DFT results

* CaCoTe2O8 (Cmmm), (010) surface, ending in 2 O over CaCoTe2O4: r2SCAN+U moment within spheres of topmost atoms (Co) 2.58 μB
* ordered Mg₀.₂₅Zn₀.₇₅Se (#215), lithium-on-zinc substitution: r2SCAN with HSE06 band edges (remark: further charges may be stable) unpaired electrons (charge 0) 1, unpaired electrons (charge -1) 0.00